Calculated properties

LaZnNiGe2 [I-4m2, No. 119]
functional: DFT (PBEsol)
C33: 167.9 GPa
C44: 39.57 GPa
polycrystalline Poisson's ratio ν (Hill average): 0.301
v_L (polycrystal): 4.720 km s⁻¹
S-wave velocity of the polycrystalline material: 2.518 km s⁻¹
Debye temperature derived from elastic moduli: 321.4 K

Zr2Ru12Si7 [P-6, No. 174], neutral Ru vacancy (V_Ru) (5-fold site), supercell size: 42 atoms, reference: pure elements
functional: PET-MAD-S 1.6 (machine-learned potential)
formation enthalpy: 1.73 eV

MgCrGaS4 [Imma, No. 74], neutral Cr vacancy (V_Cr), supercell size: 28 atoms
functional: PBEsol+SOC
remark: doubtful: the moment doesn't fit the electron count, so bands are partly filled on this k-mesh
total spin magnetic moment of the cell: 8.431 μB
max. atomic spin moment m_s: 2.809 μB
highest atom-resolved orbital moment m_L in absolute value: 0.034 μB

damiaoite (PtIn2), Mg on the In site (Mg_In), 1 out of 16
functional: DFT (PBEsol)
density of states within about 0.4 eV of the Fermi energy: 0.404 states/eV per atom

TiIr2RhAl4 [R-3m, No. 166], Ga on the Al site (Ga_Al) (8-fold site), 1 out of 16
functional: HISS
remark: not the ground state; doubtful: the cells may be in different spin or electronic states, so their differences needn't come from the stated change
density of states within about 0.4 eV of the Fermi energy: 0.154 states/eV per atom
spin polarisation near the Fermi level: 19.24 %
total spin magnetic moment of the cell: 6.714 μB
max. atomic spin moment m_s: 1.405 μB

Sr3Al2O6 [I4/mmm], (101) surface, 3.7 Å film
functional: TASK
ionization energy: 4.75 eV

Pd8SbP2 [C2/m, No. 12], Ag on the Pd site (Ag_Pd) (site 3 of 3), doped with 12.5% silver
functional: DFT (PBEsol)
density of states within about 0.4 eV of the Fermi energy: 0.373 states/eV per atom

BaAuNiSn2, (100) film, about 9 Å thick (on the ordered crystal's own axes)
functional: HSE06 hybrid DFT
calculated bandgap: 0.00 eV

Fe2Ir5Ni2 [C2/m, No. 12]
functional: HSE06 hybrid DFT
remark: not the ground state
density of states within about 0.2 eV of the Fermi energy: 0.532 states/eV per atom
spin polarisation near the Fermi level: -13.99 %
max. atomic spin moment m_s: 3.512 μB

zincblende GaN, Cd on the Ga site (Cd_Ga), 1 out of 16
functional: r2SCAN meta-GGA
substitution energy E_sub: 3.93 eV

ordered In0.5Al0.5P0.5Sb0.5 [P3m1, No. 156], (11-20)-oriented surface, t_film = 8.5 Å
functional: LAK
remark: doubtful: it includes the strain energy of another functional's geometry
surface energy: 0.57 J/m2

ordered Sn0.25Si0.25Ge0.5 [P-4m2, No. 115], Pb on the Si site (Pb_Si) (site 1 of 2), 1 out of 8
functional: r2SCANh
calculated largest spacing between adjacent energy levels near the Fermi level: 0.436 eV
calculated gap between the highest occupied and lowest unoccupied levels: 0.436 eV